Simulation summary

When cubic double perovskite strontium aluminum tantalate is calculated with PBE0, of the electrons alone, at long wavelengths, the birefringence is 0.000 and the refractive index is 1.959.

We ran r²SCAN, of the electrons alone, at long wavelengths on BaSbF$_5$ in P4/nmm and found that its birefringence is 0.052 and its refractive index is 1.615.